Calculated properties

Calculations on Ca on Ga's site next to Cl on O's site in beta-Ga2O3 (space group C2/m) (charge +1, spin 1/2, on the O site with 3 Ga at a mean 1.91 Å and the Ga site with 6 O at a mean 2.00 Å, about C1 symmetry, nucleus: Ga with 6 O at 1.92 to 2.07 Å, 2.07 Å from the atom with the most spin) with PBEsol on HSE06 geometries (remark: the isotropic part lacks core polarization) yield an isotropic hyperfine parameter a(⁶⁹Ga) of -41.1 MHz and an axial hyperfine coupling constant b of ⁶⁹Ga (with A∥ = a + 2b) of -0.34 MHz.
With r2SCAN on HSE06 geometries, we obtain for a missing P atom adjacent to Zn substituting for Ga in zinc-blende GaP (charge +1, spin 1/2, about C3v symmetry, nucleus: Ga with 4 P at 2.36 to 2.39 Å, 3.68 Å from the atom with the most spin, mean of 6 alike) (remark: this charge is never the stable one; the isotropic part lacks core polarization; in a test radical the isotropic part was over 25% off the all-electron value) an isotropic hyperfine parameter a(⁶⁹Ga) of 30.7 MHz and an axial hyperfine coupling constant b of ⁶⁹Ga (with A∥ = a + 2b) of 1.89 MHz.
Calculations on Fe substituting for Ga adjacent to Cd substituting for Ga in wurtzite GaN (space group P63mc) (charge 0, spin 2, about C1 symmetry, nucleus: Ga with 4 N at 1.93 to 1.95 Å, 3.23 Å from the atom with the most spin) with DD-PBE0 on HSE06 geometries (remark: the isotropic part lacks core polarization) yield an isotropic hyperfine parameter a(⁶⁹Ga) of 20.9 MHz and an axial hyperfine coupling constant b of ⁶⁹Ga (with A∥ = a + 2b) of 1.94 MHz.
With DD-PBE0 on HSE06 geometries, we obtain for a H interstitial defect adjacent to an As antisite on the Ga site in cubic GaAs (charge 0, spin 1/2, about C3v symmetry, nucleus: Ga with 4 As at 2.45 Å, 6.08 Å from the atom with the most spin, mean of 3 alike) (remark: this charge is never the stable one; rough, as it's sensitive to the k-mesh; the isotropic part lacks core polarization) an isotropic hyperfine parameter a(⁶⁹Ga) of 11.7 MHz and an axial hyperfine coupling constant b of ⁶⁹Ga (with A∥ = a + 2b) of 1.36 MHz.
With DD-PBE0 on HSE06 geometries, we obtain for Mg substituting for Zn adjacent to Li substituting for Zn in InGaZnO4 (space group P2/m) (Ga and Zn ordered in rows, charge +1, spin 1, about Cs symmetry, nucleus: Ga with 4 O at 1.84 to 1.87 Å, 2.67 Å from the atom with the most spin, mean of 2 alike) (remark: the isotropic part lacks core polarization) an isotropic hyperfine parameter a(⁶⁹Ga) of -17.9 MHz and an axial hyperfine coupling constant b of ⁶⁹Ga (with A∥ = a + 2b) of 0.26 MHz.